Computed values

SiCl3OC(CH3)(CHC(CH3)(O)) on the Si-termination of NiSi2(111) by RPBE//rev-vdW-DF2 (remark: the same calculation in rev-vdW-DF2 missed its lab check; a lower, chelated state may have been missed) -> adsorption energy (negative if bound) -0.04 eV, formation energy (against CH4(g), H2O(g), SiH4(g), HCl(g) and H2(g)) 4.01 eV
a-InGaZnO (In:Ga:Zn = 2:2:1), O atom (bonded to 3 In and 1 Ga; to 2 In and 1 Ga without the defect; 2.52 Å from the defect) at interstitial H (charge -1; as H on metal; nearest metals In at 1.9 Å, In at 2.0 Å, Zn at 2.5 Å, Ga at 2.7 Å and Zn at 3.1 Å) by LAK on r2SCAN geometries (remark: such values missed their lab check; a learned potential made the glass; usually not the lowest form at this charge; includes a lasting rearrangement of the glass) -> quadrupole coupling C_Q of ¹⁷O 3.62 MHz
amorphous-phase Ga2O3, O atom (bonded to 3 Ga; 3.33 Å from the defect) at an O vacancy (charge +2; the missing O was bonded to 3 Ga; nearest metals Ga at 2.4 Å, Ga at 2.5 Å, Ga at 2.6 Å, Ga at 3.5 Å and Ga at 3.5 Å) by r²SCAN (remark: not checked against measurements; a learned potential made the glass; includes a lasting rearrangement of the glass; without the cell's charged background, about 0.2 eV higher per unit of positive charge; with the core hole its sign may differ) -> initial-state O 1s binding-energy shift (relative to its element's mean in the defect-free film) 0.03 eV, initial-state O 1s binding-energy shift (relative to the same atom without the defect) 0.01 eV
N_i at the asymmetric 70° GB (10 -6 -4 1)/(8 -6 -2 -9), hcp Ru, position 118 in the MLIP stability order of 130 sites (most stable = 1), coverage of 0.99 solute atoms per nm² by RPBE (remark: not checked against measurements) -> segregation energy from its most stable site in bulk Ru (negative if bound) -0.19 eV